Calculated properties

Q: What does DFT (r2SCAN) give for Zr2FeCu [P4/mmm]?
A: The total magnetic moment per atom is 0.00 Bohr magnetons per atom.

Task: estimate the r2SCAN+U result for Sr2YCu2NiO7 [Ima2, #46].
Answer: total magnetic moment per atom 0.00 Bohr magnetons per atom